tetragonal Sc5SbTe4 [I4/m] was studied in r²SCAN, where its density of states within about 0.2 eV of the Fermi energy equals 0.679 states/eV per atom. tetragonal Na2GaBO4 [I-4] was studied in r²SCAN, where its formation energy equals -2.23 eV atom⁻¹. orthorhombic ScCu2Si(001) surface [Cmcm] (9.5 Å film) was studied in BEEF-vdW, where its work function equals 4.16 eV. Neutral Hf_Pt in monoclinic HfSnPt2Se8 [C2/m] (24-atom cell) was studied in optB88-vdW, where its density of states within about 0.4 eV of the Fermi energy equals 0.255 states/eV per atom. Neutral V_Se (site 1 of 3) in triclinic TiSn3S5Se3 [P1] (24-atom cell) was studied in rVV10, where its density of states within about 0.4 eV of the Fermi energy equals 0.200 states/eV per atom. Within r²SCAN, trigonal Pt7Au2(0001) surface [P-31m] (6.9 Å film) is found to have an E_surf of 1.63 J/m^2. tetragonal FePt4(110) surface [I4/m] (4.3 Å film) was studied in GGA-PBEsol, where its density of states within about 0.2 eV of the Fermi energy equals 1.568 states/eV per atom, its degree of spin polarisation around EF equals -16.28 % and its maximum site-projected spin moment equals 3.184 μ_B. tetragonal Pt2ZnGa2 [P4/mbm] was studied in GGA-PBEsol, where its calculated band gap Eg equals 0.00 eV.